Calculations on Zr3Ag [I4/mmm] with r2SCAN+rVV10 yield a density of states within about 0.2 eV of the Fermi level of 1.153 states/eV per atom and a mean Fermi velocity of 2.888 10⁵ m/s.
With rMS-RPBEl, we obtain for Sn2GeSi [Pmm2] (-2.25% uniaxial strain along [010]) a density of states within about 0.2 eV of the Fermi level of 0.046 states/eV per atom, an energy relative to the unstrained cell of 5.133 meV/atom and a uniaxial stress, positive in tension of -2.500 GPa.
Calculations on Be2SnGeBi2As2 [C2] with SG4 yield a density of states within about 0.2 eV of the Fermi level of 0.066 states/eV per atom.
With GGA-PBEsol, we obtain for D022-Mn3Ga [I4/mmm] (+2% uniaxial strain along [001], other dimensions held) a density of states within about 0.2 eV of the Fermi level of 0.835 states/eV per atom, a mean Fermi velocity of 2.843 10⁵ m/s, a spin polarisation near the Fermi level of -50.69 %, a largest spin moment on one atom of 2.639 μB, an energy relative to the unstrained cell of 2.831 meV/atom and a uniaxial stress, positive in tension of 3.957 GPa. In the lab, unstrained Mn3Ga (D0_22, I4/mmm) shows an ordered moment of 3.29 μB (for Mn, 2b site, total magnitude, tilted 21 deg from c-axis, neutron diffraction).
With DFT-LDA, we obtain for Cu4ZrLi [F-43m] a density of states within about 0.2 eV of the Fermi level of 0.598 states/eV per atom.
With r2SCAN+rVV10, we obtain for FeMgF6 [R-3] (+2.4% biaxial strain in the (0001) plane, other dimensions held) a density of states within about 0.2 eV of the Fermi level of 0.613 states/eV per atom, a spin polarisation near the Fermi level of 100 %, a largest spin moment on one atom of 3.392 μB, an energy relative to the unstrained cell of 1.894 meV/atom and a mean in-plane stress, positive in tension of 1.115 GPa.
With DFT-LDA, we obtain for RhRuHf2 [P4/mmm] a density of states within about 0.2 eV of the Fermi level of 0.665 states/eV per atom and a mean Fermi velocity of 4.283 10⁵ m/s.
Calculations on Al4Ag [C2/m] with optPBE-vdW yield a density of states within about 0.2 eV of the Fermi level of 0.359 states/eV per atom.
With r²SCAN, we obtain for MoHfC [P31m] a density of states within about 0.2 eV of the Fermi level of 0.533 states/eV per atom.
With PBEsol+SOC, we obtain for CrB-type YSi (+1.5% biaxial strain in the (100) plane) a density of states within about 0.2 eV of the Fermi level of 0.572 states/eV per atom and a mean Fermi velocity of 4.138 10⁵ m/s.
Calculations on GaIr3La2 [R-3m] with r²SCAN yield a density of states within about 0.2 eV of the Fermi level of 0.458 states/eV per atom, a Drude plasma energy (mean over directions) of 3.614 eV, a Drude plasma energy (in the basal plane) of 3.678 eV, a Drude plasma energy (along c) of 3.482 eV, a resistivity times mean free path, ρλ (mean over directions) of 20.94 10⁻¹⁶ Ω m² and a resistivity times mean free path, ρλ (in the basal plane) of 19.92 10⁻¹⁶ Ω m².
Calculations on IrPtAl2 [Cmmm] with vdW-DF yield a density of states within about 0.2 eV of the Fermi level of 0.234 states/eV per atom and a mean Fermi velocity of 9.251 10⁵ m/s.
Calculations on Cr3Ge [Pm-3n] (-2% biaxial strain in the (001) plane) with HSE yield a density of states within about 0.2 eV of the Fermi level of 0.528 states/eV per atom, an energy relative to the unstrained cell of 17.88 meV/atom and a mean in-plane stress, positive in tension of -12.77 GPa.
Calculations on Mo2TaTiGe2 [P4mm] with r²SCAN yield a density of states within about 0.2 eV of the Fermi level of 0.698 states/eV per atom.
With r²SCAN, we obtain for ScYSe2 [R-3m] a density of states within about 0.2 eV of the Fermi level of 0.567 states/eV per atom, a mean Fermi velocity of 6.176 10⁵ m/s, a Drude plasma energy (mean over directions) of 5.724 eV, a Drude plasma energy (in the basal plane) of 5.695 eV, a Drude plasma energy (along c) of 5.781 eV and a resistivity times mean free path, ρλ (mean over directions) of 11.10 10⁻¹⁶ Ω m².
Calculations on Mg6CuGa2 [P-62m] with HSE yield a density of states within about 0.2 eV of the Fermi level of 0.319 states/eV per atom.